formula & symmetry & system & theory & mean distance to the nearest neighbour [Å] & mean distance from the Y site to its 6 nearest neighbours [Å] \\
\hline
N₃Sc₂Y & I4/mmm & on the lattice of Sc2InN3 & PBEsol & 2.193 & 2.293 \\